Simulation summary

compound, space group, theory, theoretical minimum vertical gap between the valence and conduction bands [eV], lab value
CuB₂O₄, "I-4, No. 82", r²SCAN+U, 2.25, CuB2O4 (I-42d): optical gap = 3.8 eV (onset of charge-transfer absorption; weaker crystal-field absorption at 1.35-2.5 eV)